Calculations on Ge on Si's site at the 90° Shockley partial in Si (silicon) (#227) (Burgers vector 1/6⟨112⟩, line along ⟨110⟩, glide plane (111), core structure: glide set, with the single-period reconstruction, one defect per 15.4 Å of line) with HSE06 on r2SCAN geometries (remark: the same calculation in r2SCAN missed its lab check) yield an E_b to the dislocation (E_b > 0 attractive), E_F − E_VBM = 0.1 eV of 0.10 eV and an E_b to the dislocation (E_b > 0 attractive), E_F − E_VBM = 0.98 eV of 0.10 eV.
With HSE06 on r2SCAN geometries, we obtain for N on Si's site at the threading edge (a-type) dislocation in SiC (silicon carbide) (#186) (4H polytype, b = 1/3⟨11-20⟩, line direction [0001], slip plane (11̄00), lowest-energy core found, defect spacing 10.1 Å along the line) (remark: the same calculation in r2SCAN missed its lab check in Si; may not be converged with the cell's size; a better reconstructed core would probably bind less) an E_b to the dislocation (q = +1, E_b > 0 attractive) of 5.71 eV.
With HSE06 on r2SCAN geometries, we obtain for interstitial Na at the threading edge (a-type) dislocation in GaN (P63mc) (Burgers vector 1/3⟨11-20⟩, line along [0001], glide plane (1-100), core structure: 5/7 ring, one defect per 10.4 Å of line) (remark: the same calculation in r2SCAN missed its lab check in Si) an E_b to the dislocation (q = +1, E_b > 0 attractive) of 3.27 eV.
Calculations on N on As's site at the As core of the 30° Shockley partial in GaAs (F-43m) (Burgers vector 1/6⟨112⟩, line along ⟨110⟩, glide plane (111), core structure: glide set, with its core atoms paired along the line, one defect per 16.0 Å of line) with HSE06 on r2SCAN geometries (remark: the same calculation in r2SCAN missed its lab check in Si; includes the potential of a charged line, which depends on the cell) yield an E_b to the dislocation (E_b > 0 attractive), E_F − E_VBM = 0.12 eV of 0.64 eV and an E_b to the dislocation (E_b > 0 attractive), E_F − E_VBM = 0.93 eV of 1.15 eV.